Calculated properties

According to r²SCAN, trigonal Hf2Ni12Si7 [P-3, no. 147] has an elastic constant (C11) of 301 GPa, an elastic constant (C12) of 135 GPa, an elastic constant (C13) of 168 GPa, an elastic constant (C33) of 236 GPa, an elastic constant (C44) of 92.6 GPa and an elastic constant (C14) of -10.4 GPa. At the r²SCAN level, tetragonal W4MoCr [P4/mmm, no. 123] shows a colour CIELAB (L*) of 80, a colour CIELAB (a*) of 1, a colour CIELAB (b*) of -1 and a colour CIELAB (C*) of 1.